Relaxed structures from a DFT study of interstitial O near the interface of SiO2 on GaN(1-100)

They can include metastable forms and reference structures, such as a clean host or a free molecule. Learned potentials proposed many of the starting structures, and made any amorphous part.

A periodic cell (Ga80H4N80O71Si35, charge +2), relaxed in r2SCAN:
270
Lattice="12.7344 0 0 0 10.3688 0 -0.7418 0.9081 25.2844" pbc="T T T"
N 10.88 4.694 0.447
Ga 10.909 2.722 0.603
N 4.572 4.856 0.624
Ga 10.944 7.926 0.635
Ga 1.401 8.037 0.616
N 10.859 9.88 0.645
N 1.473 10.024 0.6
Ga 1.407 2.792 0.663
N 7.699 4.618 0.719
N 1.395 4.746 0.663
Ga 7.742 8.024 0.736
Ga 4.593 2.895 0.785
Ga 4.543 8.078 0.816
N 4.626 10.024 0.829
Ga 7.738 2.704 0.942
N 7.702 9.98 0.908
Ga 12.531 0.234 1.485
Ga 12.485 5.42 1.471
N 12.521 2.185 1.571
Ga 9.333 5.357 1.557
Ga 2.966 5.482 1.591
N 9.349 7.308 1.628
N 12.549 7.371 1.587
Ga 9.36 0.212 1.718
Ga 2.989 0.292 1.685
N 2.986 2.241 1.674
N 9.407 2.153 1.733
Ga 6.16 5.431 1.659
N 2.925 7.423 1.687
N 6.162 7.379 1.688
Ga 6.148 0.278 1.832
N 6.114 2.213 1.826
Ga 12.523 2.829 3.407
N 2.98 4.818 3.435
N 9.353 4.78 3.43
N 12.515 4.79 3.351
Ga 12.54 8.013 3.416
N 12.54 9.976 3.371
Ga 9.38 2.829 3.523
Ga 2.974 2.865 3.492
N 6.157 4.811 3.5
Ga 2.948 8.036 3.505
Ga 6.165 8.014 3.529
Ga 9.361 7.982 3.47
N 9.36 9.934 3.526
N 2.978 9.992 3.498
Ga 6.158 2.865 3.602
N 6.159 9.959 3.609
Ga 1.361 5.438 4.335
Ga 10.957 5.426 4.342
Ga 7.78 0.243 4.445
Ga 10.979 0.234 4.369
Ga 1.364 0.261 4.36
Ga 4.549 0.263 4.449
N 1.369 2.214 4.375
N 7.781 2.197 4.445
N 10.974 2.188 4.406
Ga 7.775 5.431 4.391
Ga 4.553 5.453 4.4
N 1.363 7.389 4.41
N 4.551 7.398 4.424
N 7.771 7.376 4.414
N 10.966 7.375 4.381
N 4.547 2.214 4.452
Ga 10.955 2.846 6.229
Ga 1.379 2.853 6.209
N 1.381 4.806 6.19
N 4.577 4.81 6.24
N 7.774 4.799 6.233
N 10.952 4.8 6.197
Ga 1.388 8.033 6.24
Ga 10.97 8.023 6.223
N 1.389 9.988 6.207
N 10.967 9.976 6.215
Ga 7.779 2.849 6.269
Ga 4.57 2.861 6.269
Ga 4.567 8.033 6.264
Ga 7.772 8.024 6.253
N 4.567 9.982 6.27
N 7.772 9.974 6.27
Ga -0.188 0.257 7.137
Ga 2.968 0.262 7.146
Ga 9.379 0.256 7.14
N -0.198 2.208 7.144
N 2.967 2.212 7.139
Ga -0.201 5.443 7.137
Ga 2.969 5.449 7.13
Ga 9.372 5.436 7.148
N 9.379 7.386 7.139
Ga 6.169 0.258 7.157
N 6.176 2.212 7.163
N 9.371 2.208 7.173
Ga 6.182 5.443 7.153
N -0.182 7.394 7.185
N 2.974 7.401 7.189
N 6.167 7.394 7.165
Ga -0.206 2.862 8.968
Ga 2.986 2.861 8.961
Ga 6.189 2.861 8.995
Ga 9.358 2.856 9.013
N -0.201 4.814 8.983
N 2.984 4.814 8.965
N 6.195 4.811 8.995
N 9.37 4.802 8.992
Ga -0.155 8.037 9.031
Ga 2.994 8.043 9.041
Ga 6.173 8.031 9.008
Ga 9.389 8.034 8.967
N -0.177 9.986 8.972
N 2.992 9.988 8.979
N 6.172 9.982 8.983
N 9.371 9.989 8.968
N 1.39 2.202 9.843
N 4.586 2.204 9.864
N 10.952 2.225 9.922
Ga 7.794 5.423 9.947
Ga 10.946 5.434 9.942
Ga 1.395 5.477 9.889
Ga 4.585 5.459 9.879
N 7.794 7.376 9.856
N 10.975 7.384 9.908
Ga 1.41 10.614 9.897
Ga 4.581 10.618 9.899
Ga 7.769 10.644 9.872
Ga 10.963 10.638 9.873
N 7.762 2.23 9.953
N 1.435 7.422 10.04
N 4.581 7.41 9.979
Ga 1.395 2.903 11.623
Ga 7.821 8.047 11.645
Ga 4.579 2.867 11.669
N 4.594 4.821 11.684
N 1.394 4.859 11.698
Ga 10.984 8.03 11.716
N 1.433 9.962 11.724
N 4.572 9.973 11.727
N 7.764 9.994 11.669
N 10.973 9.978 11.675
Ga 7.736 2.853 11.822
Ga 10.954 2.881 11.761
N 7.818 4.794 11.812
N 10.925 4.825 11.801
Ga 4.627 8.033 11.853
Ga 1.469 8.036 11.957
N 2.963 2.239 12.507
N -0.15 2.192 12.589
N 9.364 2.167 12.638
N 6.305 7.351 12.618
N 9.377 7.435 12.637
Ga -0.18 10.61 12.607
Ga 9.37 10.604 12.585
N 6.11 2.156 12.726
Ga -0.182 5.397 12.724
Ga 3.013 5.436 12.65
Ga 6.18 5.391 12.675
Ga 2.994 10.645 12.673
Ga 6.183 10.57 12.663
Ga 9.372 5.455 12.847
N -0.19 7.365 12.791
N 3.157 7.385 13.103
H 9.405 2.432 13.625
O 2.861 4.463 14.14
Si 0.024 2.79 14.239
Si 2.883 2.878 14.158
O -0.178 4.379 14.235
O 5.999 4.409 14.198
Si 9.323 8.194 14.247
O 6.165 9.57 14.187
O -0.202 9.709 14.177
O 9.271 9.79 14.184
H 2.934 10.252 14.163
Si 5.759 2.835 14.345
Si 6.461 8 14.262
Si 12.258 8.15 14.358
O 9.447 5.091 14.65
O 1.494 2.305 14.767
O 4.259 2.363 14.81
Si 3.708 7.49 14.887
O 7.925 7.638 14.889
O 10.755 7.756 14.862
O 11.607 1.978 15.03
O 5.296 7.128 14.962
O 6.63 2.103 15.456
O 0.522 7.537 15.465
O 3.705 8.936 15.68
O 3.009 6.408 15.856
Si 9.309 4.696 16.209
O 7.872 4.05 16.507
Si 11.322 2.287 16.594
O 10.374 3.566 16.649
Si 7.218 2.635 16.864
Si 0.37 7.713 17.063
O 8.149 1.382 17.217
O 0.004 2.677 17.252
O 11.526 7.248 17.29
Si 3.961 9.193 17.292
O 10.707 1.006 17.365
O 9.448 5.829 17.382
Si 2.901 6.423 17.482
O 0.479 9.257 17.474
O 2.868 10.325 17.678
O 1.328 6.678 17.821
O 3.717 7.732 17.97
O 5.346 9.657 18.012
O 6.246 2.952 18.101
Si 9.318 0.96 18.206
O 3.443 5.112 18.226
Si 1.486 10.046 18.473
O 11.236 7.295 18.664
Si 0.399 2.533 18.809
Si 9.808 6.382 18.835
O 9.054 9.858 18.776
O 0.868 1.016 19.075
O 1.55 3.576 19.12
O 4.04 2.752 19.337
O 9.365 2.083 19.378
Si 3.052 4.018 19.37
O 8.666 7.364 19.365
Si 5.63 2.556 19.534
O 1.784 9.009 19.648
Si 5.591 9.867 19.634
O 11.877 2.905 19.735
O 5.968 1.037 19.895
Si 8.485 8.869 19.921
O 10.268 5.409 20.037
O 6.894 9.048 20.153
Si 10.578 2.275 20.437
O 4.255 9.528 20.501
O 6.205 3.423 20.782
O 3.225 7.176 20.814
Si 2.864 8.733 20.8
O 10.975 0.798 20.919
O 3.151 4.612 20.862
O 5.454 5.878 21.24
O 8.099 5.157 21.323
O 9.403 9.067 21.255
Si 9.687 4.881 21.466
Si 3.847 5.893 21.515
O 10.054 3.308 21.565
Si 6.567 4.753 21.613
O 12.043 8.888 21.826
Si 10.725 9.844 21.808
O 2.046 9.073 22.14
O 10.328 5.614 22.791
Si 0.58 9.224 22.809
O 3.471 5.86 23.102
O 0.325 10.816 23.122
O 6.5 4.677 23.243
O 10.54 10.418 23.306
O 2.641 0.881 23.835
O 8.219 11.017 23.827
O 8.246 6.55 23.933
O 5.441 11.073 23.892
Si 9.852 6.416 24.127
Si 1.101 1.264 24.247
O 5.63 6.903 24.178
O 0.553 8.377 24.184
Si 9.754 1.026 24.28
Si 6.848 5.863 24.276
O 10.091 2.591 24.378
O 0.784 2.828 24.355
Si 4.03 6.671 24.367
O 10.408 7.889 24.359
Si 6.874 1.169 24.541
Si 4.037 1.304 24.492
O 4.093 2.899 24.539
O 3.456 8.145 24.53
H 7.12 8.716 24.498
O 7.007 2.739 24.666
H 0.684 6.007 24.985

A periodic cell (Ga80H4N80O71Si35), relaxed in HSE06:
270
Lattice="12.7344 0 0 0 10.3688 0 -0.7418 0.9081 25.2844" pbc="T T T"
N 10.899 4.725 0.407
Ga 10.912 2.752 0.586
Ga 10.938 7.959 0.645
Ga 1.394 8.068 0.633
N 10.859 9.913 0.646
N 1.474 10.058 0.609
Ga 1.411 2.819 0.683
N 7.718 4.633 0.703
N 1.404 4.771 0.67
N 4.586 4.864 0.668
Ga 7.741 8.042 0.685
Ga 4.602 2.904 0.809
Ga 4.557 8.088 0.821
N 4.63 10.039 0.828
Ga 7.738 2.718 0.931
N 7.706 10.011 0.897
Ga 12.526 0.262 1.493
Ga 9.345 5.385 1.533
Ga 12.486 5.445 1.461
N 12.517 2.21 1.565
Ga 2.97 5.503 1.604
N 9.345 7.333 1.609
N 12.545 7.395 1.59
Ga 9.353 0.235 1.714
Ga 2.996 0.306 1.692
N 9.411 2.178 1.713
N 2.988 2.255 1.679
Ga 6.184 5.449 1.666
N 2.925 7.444 1.68
N 6.17 7.393 1.683
Ga 6.158 0.29 1.831
N 6.124 2.227 1.828
N 12.505 4.801 3.337
Ga 12.512 2.84 3.404
N 2.972 4.825 3.435
N 9.35 4.791 3.402
Ga 9.351 7.988 3.444
Ga 12.528 8.024 3.417
N 12.53 9.989 3.366
Ga 9.375 2.839 3.506
Ga 2.97 2.871 3.498
N 6.16 4.817 3.496
Ga 2.944 8.044 3.501
Ga 6.166 8.018 3.516
N 9.354 9.946 3.512
N 2.971 10 3.495
Ga 6.157 2.868 3.601
N 6.154 9.966 3.601
Ga 1.349 5.442 4.326
Ga 10.944 5.433 4.327
Ga 7.776 0.243 4.442
Ga 10.963 0.238 4.366
Ga 1.354 0.264 4.359
Ga 4.546 0.263 4.447
N 1.358 2.219 4.364
N 4.543 2.216 4.444
N 7.782 2.201 4.435
N 10.963 2.194 4.394
Ga 7.778 5.436 4.38
Ga 4.551 5.457 4.391
N 1.354 7.393 4.393
N 4.547 7.401 4.405
N 7.771 7.38 4.402
N 10.951 7.382 4.366
Ga 1.361 2.843 6.202
Ga 10.937 2.837 6.218
N 1.358 4.798 6.173
N 4.562 4.803 6.222
N 7.767 4.792 6.214
N 10.928 4.792 6.174
Ga 1.364 8.027 6.222
Ga 4.552 8.027 6.241
Ga 7.766 8.02 6.234
Ga 10.943 8.018 6.203
N 1.366 9.982 6.196
N 10.947 9.972 6.205
Ga 4.555 2.85 6.259
Ga 7.771 2.84 6.257
N 4.549 9.977 6.26
N 7.762 9.971 6.261
N 2.95 2.201 7.124
N 6.165 2.202 7.146
N 12.516 2.196 7.131
Ga 2.949 5.436 7.106
Ga 6.171 5.432 7.125
Ga 9.356 5.427 7.137
Ga 12.505 5.43 7.113
N 6.158 7.382 7.128
N 9.364 7.379 7.139
N 12.52 7.381 7.149
Ga -0.21 10.613 7.134
Ga 2.948 10.616 7.14
Ga 6.154 10.615 7.145
Ga 9.364 10.611 7.144
N 9.357 2.198 7.17
N 2.952 7.388 7.151
Ga 2.958 2.835 8.946
N -0.247 4.786 8.948
N 2.951 4.793 8.936
Ga -0.234 2.833 8.955
Ga 6.168 2.84 8.974
Ga 9.34 2.835 9.009
N 6.18 4.791 8.959
N 9.347 4.784 8.976
Ga -0.212 8.018 8.985
Ga 2.954 8.022 8.993
Ga 6.158 8.019 8.958
Ga 9.366 8.018 8.97
N -0.212 9.967 8.963
N 2.955 9.968 8.966
N 6.149 9.969 8.966
N 9.351 9.974 8.975
N 1.362 2.171 9.826
N 4.564 2.182 9.84
Ga 1.346 5.438 9.841
Ga 4.566 5.432 9.824
N 7.761 7.361 9.845
N 7.738 2.211 9.941
N 10.931 2.199 9.927
Ga 7.767 5.406 9.917
Ga 10.918 5.411 9.931
N 1.364 7.387 9.944
N 4.563 7.384 9.888
N 10.948 7.366 9.924
Ga 1.376 10.583 9.905
Ga 4.548 10.595 9.881
Ga 7.738 10.623 9.864
Ga 10.946 10.608 9.892
Ga 1.355 2.838 11.608
Ga 4.558 2.825 11.643
N 1.316 4.789 11.638
N 4.579 4.776 11.62
Ga 7.776 8.029 11.633
Ga 4.607 8.041 11.719
N 1.386 9.945 11.732
N 10.952 9.948 11.703
N 4.536 9.972 11.706
N 7.724 9.976 11.663
Ga 7.709 2.837 11.803
Ga 10.937 2.846 11.765
N 7.782 4.779 11.776
N 10.89 4.794 11.787
Ga 1.345 8.013 11.812
Ga 10.958 7.998 11.752
N 2.942 2.251 12.508
Ga 2.956 5.346 12.508
N -0.174 2.137 12.612
N 9.334 2.143 12.625
Ga 6.136 5.38 12.621
N 3.011 7.298 12.612
N 6.23 7.34 12.594
N 9.328 7.411 12.627
Ga 9.332 10.578 12.575
N 6.09 2.143 12.724
Ga -0.216 5.369 12.705
Ga -0.202 10.535 12.682
Ga 2.961 10.611 12.728
Ga 6.135 10.55 12.653
Ga 9.33 5.429 12.814
N -0.222 7.323 12.86
H 9.362 2.414 13.608
O 2.883 7.789 13.958
Si 2.886 2.939 14.134
O 2.866 4.535 14.098
Si 0.03 2.78 14.234
O -0.221 4.355 14.214
O 6.014 4.425 14.158
Si 6.404 7.981 14.236
Si 9.267 8.172 14.231
O 6.112 9.545 14.174
O 9.226 9.765 14.172
H 2.964 10.358 14.233
Si 5.756 2.863 14.325
O -0.211 9.606 14.253
Si 12.21 8.06 14.495
O 9.365 5.004 14.599
O 1.513 2.374 14.773
O 4.256 2.442 14.808
O 7.867 7.618 14.852
O 10.658 7.715 14.893
O 5.308 7.081 15.005
O 11.679 1.94 15.079
Si 3.794 7.514 15.304
O 6.634 2.17 15.457
O 0.219 7.404 15.775
O 3.903 8.95 16.034
Si 9.303 4.699 16.179
O 3.11 6.395 16.213
Si 11.364 2.314 16.614
O 10.353 3.539 16.584
O 7.859 4.117 16.61
Si 7.244 2.661 16.863
O 8.269 1.461 17.111
O 9.584 5.882 17.245
O 0.006 2.765 17.317
O 10.783 1.04 17.421
Si 0.135 7.591 17.398
O 0.484 9.152 17.639
Si 3.958 9.225 17.619
Si 2.842 6.454 17.805
O 2.842 10.361 17.898
O 1.252 6.602 18.039
O 6.284 2.784 18.142
O 11.481 7.298 18.149
Si 9.364 1.091 18.198
O 3.616 7.789 18.308
O 5.356 9.675 18.28
O 3.461 5.157 18.515
Si 10.111 6.569 18.603
Si 1.431 10.009 18.614
Si 0.4 2.522 18.862
O 8.991 10.075 18.862
O 0.712 0.969 19.119
O 8.95 7.566 19.116
O 1.662 3.418 19.177
O 9.416 2.271 19.305
O 4.164 2.768 19.513
Si 3.097 3.96 19.542
Si 5.75 2.521 19.634
O 11.934 2.994 19.813
O 1.801 9.07 19.848
O 10.409 5.644 19.924
Si 8.59 8.92 19.896
Si 5.674 9.841 19.877
O 6.032 1.021 20.138
O 7.002 8.982 20.248
Si 10.564 2.438 20.438
O 4.345 9.448 20.736
O 6.426 3.476 20.752
O 10.865 0.959 20.983
O 3.08 4.535 21.043
O 3.168 7.135 20.969
Si 2.901 8.716 20.958
O 8.13 5.428 21.159
O 9.501 9.086 21.231
Si 9.727 5.135 21.312
O 5.402 5.82 21.268
O 10.015 3.545 21.469
Si 6.673 4.846 21.557
Si 3.811 5.834 21.623
O 12.094 9.023 21.788
Si 10.751 9.945 21.81
O 2.088 9.1 22.283
O 10.328 5.797 22.698
Si 0.586 9.291 22.843
O 0.334 10.883 23.138
O 6.71 4.719 23.177
O 3.453 5.798 23.204
O 10.55 10.446 23.325
O 8.226 11.064 23.826
O 2.642 0.933 23.851
O 5.438 11.102 23.889
O 8.268 6.644 23.963
Si 9.874 6.493 24.099
O 5.627 6.847 24.148
O 0.503 8.433 24.199
Si 9.756 1.058 24.289
Si 1.11 1.314 24.272
Si 6.901 5.889 24.264
O 10.101 2.619 24.362
O 0.789 2.872 24.368
Si 4.044 6.651 24.419
O 10.44 7.947 24.368
Si 6.873 1.194 24.54
Si 4.045 1.333 24.505
O 3.482 8.127 24.55
H 7.029 8.767 24.454
O 4.096 2.925 24.553
O 6.969 2.765 24.652
H 0.699 6.021 24.992

A periodic cell (Ga80H4N80O71Si35, charge +1, net moment 1 μB), relaxed in HSE06:
270
Lattice="12.7344 0 0 0 10.3688 0 -0.7418 0.9081 25.2844" pbc="T T T"
N 10.899 4.731 0.408
Ga 10.911 2.758 0.583
Ga 10.937 7.965 0.643
Ga 1.393 8.073 0.633
N 10.858 9.919 0.645
N 1.474 10.062 0.607
Ga 1.41 2.824 0.679
N 7.717 4.638 0.704
N 1.403 4.775 0.67
N 4.585 4.868 0.669
Ga 7.74 8.047 0.682
Ga 4.601 2.909 0.805
Ga 4.556 8.094 0.818
N 4.63 10.044 0.826
Ga 7.738 2.723 0.928
N 7.705 10.016 0.894
Ga 12.525 0.267 1.487
Ga 9.344 5.39 1.531
Ga 12.485 5.45 1.458
N 12.516 2.215 1.564
Ga 2.969 5.507 1.601
N 9.344 7.337 1.609
N 12.544 7.4 1.591
Ga 9.352 0.24 1.709
Ga 2.995 0.312 1.687
N 9.41 2.183 1.712
N 2.987 2.26 1.678
Ga 6.183 5.454 1.664
N 2.924 7.448 1.679
N 6.169 7.397 1.682
Ga 6.158 0.295 1.826
N 6.123 2.231 1.827
N 12.504 4.806 3.338
Ga 12.511 2.845 3.4
N 2.971 4.83 3.437
N 9.35 4.795 3.404
Ga 9.35 7.993 3.439
Ga 12.527 8.029 3.413
N 12.529 9.993 3.365
Ga 9.374 2.844 3.503
Ga 2.969 2.876 3.493
N 6.16 4.822 3.497
Ga 2.944 8.048 3.497
Ga 6.166 8.023 3.511
N 9.353 9.95 3.51
N 2.97 10.005 3.494
Ga 6.156 2.873 3.597
N 6.154 9.971 3.6
Ga 1.348 5.447 4.321
Ga 10.944 5.438 4.323
Ga 7.776 0.248 4.434
Ga 10.961 0.243 4.359
Ga 1.353 0.27 4.35
Ga 4.546 0.268 4.439
N 1.357 2.224 4.365
N 4.542 2.221 4.445
N 7.781 2.206 4.437
N 10.962 2.199 4.395
Ga 7.777 5.441 4.376
Ga 4.551 5.461 4.386
N 1.353 7.398 4.394
N 4.546 7.406 4.406
N 7.77 7.384 4.403
N 10.95 7.386 4.367
Ga 1.359 2.85 6.196
Ga 10.935 2.843 6.213
N 1.358 4.805 6.176
N 4.561 4.809 6.226
N 7.766 4.798 6.218
N 10.928 4.797 6.178
Ga 1.363 8.033 6.215
Ga 4.553 8.033 6.234
Ga 7.766 8.025 6.228
Ga 10.941 8.023 6.197
N 1.365 9.988 6.195
N 10.943 9.977 6.203
Ga 7.771 2.845 6.253
Ga 4.555 2.857 6.254
N 4.55 9.983 6.259
N 7.763 9.976 6.26
Ga 2.947 0.255 7.125
N 2.949 2.208 7.127
N 6.164 2.208 7.15
N 12.515 2.203 7.134
Ga 2.948 5.444 7.1
Ga 6.17 5.437 7.122
Ga 9.355 5.432 7.134
Ga 12.505 5.435 7.109
N 6.157 7.387 7.131
N 9.363 7.384 7.142
Ga 6.157 10.622 7.132
Ga 9.363 10.617 7.138
Ga 12.52 10.62 7.12
N 9.357 2.204 7.173
N 2.952 7.395 7.154
N 12.52 7.386 7.151
Ga 2.957 2.848 8.939
N 2.951 4.803 8.94
Ga 6.163 8.025 8.949
Ga -0.239 2.842 8.95
Ga 6.17 2.849 8.969
Ga 9.34 2.841 9.005
N -0.245 4.795 8.957
N 6.176 4.799 8.968
N 9.347 4.791 8.983
Ga -0.218 8.024 8.975
Ga 2.954 8.033 8.983
Ga 9.365 8.025 8.964
N -0.219 9.973 8.955
N 2.955 9.978 8.963
N 6.154 9.975 8.961
N 9.35 9.98 8.977
N 1.363 2.187 9.833
N 4.561 2.197 9.848
Ga 1.348 5.44 9.84
Ga 4.562 5.436 9.823
Ga 4.557 10.613 9.848
N 7.736 2.217 9.945
N 10.932 2.206 9.931
Ga 7.767 5.412 9.916
Ga 10.917 5.418 9.931
N 1.367 7.391 9.948
N 4.561 7.391 9.893
N 7.76 7.367 9.851
N 10.948 7.373 9.928
Ga 1.365 10.603 9.867
Ga 7.74 10.63 9.859
Ga 10.943 10.616 9.886
Ga 1.347 2.85 11.611
Ga 4.563 2.838 11.647
N 4.564 4.796 11.636
Ga 7.785 8.034 11.633
N 1.328 4.807 11.655
Ga 10.949 8.005 11.747
Ga 4.642 8.053 11.697
N 1.359 9.953 11.705
N 4.558 9.98 11.687
N 7.724 9.98 11.667
N 10.949 9.954 11.706
Ga 7.714 2.845 11.8
Ga 10.933 2.855 11.763
N 7.78 4.787 11.785
N 10.89 4.802 11.794
Ga 1.3 8.022 11.783
N 2.941 2.234 12.527
Ga 2.953 5.348 12.537
N -0.175 2.148 12.618
N 9.333 2.154 12.629
Ga 6.14 5.374 12.628
N 3.007 7.35 12.642
N 6.231 7.341 12.606
N 9.33 7.42 12.638
Ga 2.956 10.629 12.62
Ga 9.331 10.592 12.572
N 6.089 2.154 12.729
Ga -0.223 5.368 12.715
Ga -0.218 10.553 12.678
Ga 6.149 10.567 12.651
Ga 9.331 5.434 12.823
N -0.223 7.326 12.864
H 9.361 2.421 13.613
H 2.877 8.934 13.938
O 2.949 7.898 14.017
O 2.87 4.523 14.121
Si 0.029 2.776 14.246
Si 2.884 2.927 14.159
O -0.193 4.356 14.227
O 5.971 4.427 14.169
Si 6.427 7.995 14.232
Si 9.279 8.194 14.234
O 6.067 9.544 14.169
O -0.142 9.606 14.243
O 9.229 9.786 14.172
Si 5.751 2.858 14.336
Si 12.22 8.071 14.496
O 9.364 5.019 14.607
O 1.514 2.344 14.78
O 4.251 2.403 14.813
O 7.879 7.647 14.862
O 10.671 7.749 14.902
O 5.358 7.071 15.039
O 11.679 1.934 15.084
O 6.631 2.168 15.462
Si 3.898 7.502 15.453
O 0.24 7.413 15.769
O 3.93 8.981 16.056
Si 9.301 4.698 16.187
O 3.111 6.38 16.226
Si 11.36 2.307 16.622
O 10.353 3.537 16.577
O 7.854 4.114 16.606
Si 7.248 2.656 16.871
O 8.277 1.459 17.102
O 9.58 5.881 17.249
O 0.004 2.756 17.322
O 10.781 1.031 17.424
Si 0.126 7.599 17.398
O 0.483 9.157 17.636
Si 3.954 9.26 17.664
Si 2.829 6.447 17.84
O 2.821 10.376 17.895
O 1.244 6.606 18.038
O 6.288 2.769 18.147
O 11.472 7.302 18.134
Si 9.361 1.09 18.204
O 3.626 7.789 18.283
O 5.353 9.697 18.308
O 3.457 5.152 18.526
Si 10.104 6.572 18.608
Si 1.414 10.013 18.628
Si 0.392 2.522 18.872
O 8.971 10.081 18.87
O 0.695 0.966 19.137
O 8.944 7.573 19.11
O 1.669 3.405 19.17
O 9.417 2.282 19.296
O 4.173 2.767 19.521
Si 5.76 2.523 19.648
Si 3.097 3.948 19.559
O 11.929 3.005 19.816
O 1.816 9.058 19.837
O 10.411 5.654 19.927
Si 8.587 8.92 19.905
Si 5.68 9.849 19.912
O 6.04 1.027 20.166
O 6.999 8.976 20.263
Si 10.557 2.446 20.44
O 6.441 3.486 20.75
O 4.34 9.45 20.747
O 10.855 0.963 20.976
O 3.17 7.132 20.956
Si 2.898 8.712 20.971
O 3.071 4.534 21.05
O 8.13 5.446 21.157
O 9.502 9.086 21.233
Si 9.725 5.146 21.317
O 5.397 5.817 21.265
O 10.005 3.554 21.466
Si 6.677 4.856 21.559
Si 3.808 5.833 21.628
O 12.092 9.031 21.782
Si 10.749 9.952 21.81
O 2.078 9.097 22.284
O 10.329 5.804 22.699
Si 0.577 9.294 22.847
O 0.333 10.887 23.136
O 6.713 4.726 23.176
O 3.447 5.806 23.205
O 10.551 10.454 23.323
O 2.642 0.935 23.847
O 8.225 11.068 23.823
O 5.437 11.106 23.885
O 8.269 6.652 23.964
Si 9.874 6.5 24.1
O 5.625 6.849 24.146
O 0.496 8.435 24.201
Si 9.754 1.064 24.288
Si 1.109 1.318 24.27
Si 6.902 5.896 24.265
O 10.1 2.625 24.36
O 0.79 2.877 24.366
Si 4.042 6.657 24.421
O 10.44 7.954 24.367
Si 6.872 1.198 24.536
Si 4.043 1.337 24.501
O 4.094 2.929 24.55
O 3.48 8.133 24.548
H 7.028 8.769 24.451
O 6.967 2.769 24.65
H 0.698 6.025 24.991
